{"compound": "free-standing β-Ga2O3 (100) slab (C2/m phase) with 6 cation layers", "system": "indexed on a 12.2 × 3.0 × 5.8 Å cell, 2×1 cell, bare, doped with 1 Sn for Ga and 1 N for O per 35 Å² cell, dopants in the second cation layer", "method": "PBEsol on r2SCAN+rVV10 geometries", "remark": "not checked against measurements", "solution energy (taking up rutile SnO2 and NH3 and giving off β-Ga2O3 and H2O) [eV per Sn]": 1.486, "doping-induced change in the vacuum level difference (dopant-side surface minus opposite surface) [eV]": -0.20}